Simulation summary

| Compound | System | Theory | Remark | Result |
|---|---|---|---|---|
| amorphous In-Ga-Zn-O (In:Ga:Zn = 5:1:6) | O atom (bonded to 3 In and 1 Zn; 3.50 Å from the defect) at an O vacancy with one H 2.0 Å away (charge -1; as H on metal; the missing O was bonded to 1 In, 1 Ga and 1 Zn; the metals nearest to the vacant site are Zn at 1.6 Å, Ga at 1.7 Å, In at 2.3 Å, Zn at 3.4 Å and In at 3.4 Å) | r2SCAN | such values missed their lab check; a learned potential made the glass; it may ionize in a larger cell; metals trap two of the electrons, and in HSE06 such forms are almost never as stable as charge +1 | ¹⁷O quadrupolar coupling constant C_Q -2.93 MHz; quadrupole asymmetry parameter η 0.42 |
| amorphous oxide of In and Zn in the atomic ratio 2:1 | O atom (bonded to 1 In and 3 Zn; 3.61 Å from the defect) at interstitial H (charge +1; as a hydroxyl; nearest metals In at 2.6 Å, In at 2.7 Å, In at 2.7 Å, Zn at 2.8 Å and In at 2.9 Å) | r2SCAN | such values missed their lab check; a learned potential made the glass; includes a lasting rearrangement of the glass | ¹⁷O quadrupolar coupling constant C_Q -2.83 MHz; quadrupole asymmetry parameter η 0.41 |
| amorphous In-Zn oxide (In:Zn = 1:5) | O atom (bonded to 2 In and 2 Zn; 3.27 Å from the defect) at an O vacancy (charge 0; the missing O was bonded to 2 In and 2 Zn; nearest metals In at 1.5 Å, Zn at 2.0 Å, In at 2.5 Å, Zn at 2.5 Å and Zn at 3.3 Å) | LAK on r2SCAN geometries | such values missed their lab check; a learned potential made the glass; includes a lasting rearrangement of the glass | ¹⁷O quadrupolar coupling constant C_Q 3.17 MHz |
| amorphous In-Ga-Zn-O (In:Ga:Zn = 1:4:1) | O atom (bonded to 1 In and 2 Ga at 1.80 to 2.16 Å), pristine, quenched model 8 | HSE06 on r2SCAN geometries | such values missed their lab check; a learned potential made the glass | ¹⁷O quadrupolar coupling constant C_Q 5.68 MHz |
| amorphous oxide of Ga and Zn in the atomic ratio 5:1 | O atom (bonded to 2 Ga and 1 Zn at 1.81 to 1.96 Å), pristine, quenched model 6 | r2SCAN | such values missed their lab check; a learned potential made the glass | ¹⁷O quadrupolar coupling constant C_Q 5.23 MHz; quadrupole asymmetry parameter η 0.15 |
| amorphous oxide of In and Zn in the atomic ratio 1:3 | O atom (bonded to 2 In and 1 Zn; to 2 In and 2 Zn without the defect; 2.89 Å from the defect) at an O vacancy holding one H (charge -1; as H on metal; the missing O was bonded to 3 In and 1 Zn; nearest metals Zn at 1.8 Å, In at 1.9 Å, Zn at 2.0 Å, In at 2.8 Å and In at 3.7 Å) | r2SCAN | such values missed their lab check; a learned potential made the glass; it may ionize in a larger cell; metals trap two of the electrons, and in HSE06 such forms are almost never as stable as charge +1; includes a lasting rearrangement of the glass | ¹⁷O quadrupolar coupling constant C_Q 4.34 MHz; quadrupole asymmetry parameter η 0.57 |
| amorphous oxide of In and Zn in the atomic ratio 5:1 | O atom (bonded to 3 In; 3.88 Å from the defect) at an O vacancy holding one H (charge -1; as H on metal; the missing O was bonded to 4 In; nearest metals In at 2.0 Å, In at 2.2 Å, In at 2.3 Å, In at 2.4 Å and Zn at 3.3 Å) | r2SCAN | such values missed their lab check; a learned potential made the glass; it may ionize in a larger cell; metals trap two of the electrons, and in HSE06 such forms are almost never as stable as charge +1 | ¹⁷O quadrupolar coupling constant C_Q 5.16 MHz; quadrupole asymmetry parameter η 0.34 |
| amorphous In-Ga-Zn-O (In:Ga:Zn = 3:2:1) | O atom (bonded to 2 In and 2 Zn; 3.80 Å from the defect) at an O vacancy (charge 0; the missing O was bonded to 1 In, 1 Ga and 1 Zn; nearest metals In at 1.8 Å, Ga at 2.5 Å, Zn at 2.6 Å, Zn at 2.7 Å and In at 3.3 Å) | r2SCAN | such values missed their lab check; a learned potential made the glass; it may ionize in a larger cell | ¹⁷O quadrupolar coupling constant C_Q -3.02 MHz; quadrupole asymmetry parameter η 0.30 |
| amorphous Ga-Zn oxide (Ga:Zn = 1:1) | O atom (bonded to 1 Ga and 2 Zn; 3.72 Å from the defect) at interstitial H (charge +1; as a hydroxyl; nearest metals Zn at 2.3 Å, Ga at 2.3 Å, Zn at 2.4 Å, Ga at 2.6 Å and Ga at 2.6 Å) | r2SCAN | such values missed their lab check; a learned potential made the glass | ¹⁷O quadrupolar coupling constant C_Q 5.36 MHz; quadrupole asymmetry parameter η 0.12 |
| amorphous In-Ga-Zn-O (In:Ga:Zn = 2:3:1) | O atom (bonded to 1 In, 2 Ga and 1 Zn at 1.94 to 2.30 Å), pristine, quenched model 6 | r2SCAN | such values missed their lab check; a learned potential made the glass | ¹⁷O quadrupolar coupling constant C_Q 2.59 MHz; quadrupole asymmetry parameter η 0.14 |
| amorphous In-Ga-Zn-O (In:Ga:Zn = 3:1:1) | O atom (bonded to 3 In at 2.10 to 2.15 Å), pristine, quenched model 8 | r2SCAN | such values missed their lab check; a learned potential made the glass | ¹⁷O quadrupolar coupling constant C_Q 3.23 MHz; quadrupole asymmetry parameter η 0.45 |
| amorphous oxide of In and Ga in the atomic ratio 2:1 | O atom (bonded to 2 In and 2 Ga at 2.03 to 2.25 Å), pristine, quenched model 4 | r2SCAN | such values missed their lab check; a learned potential made the glass; the sign means little, as η is near 1 | ¹⁷O quadrupolar coupling constant C_Q 1.09 MHz; quadrupole asymmetry parameter η 0.98 |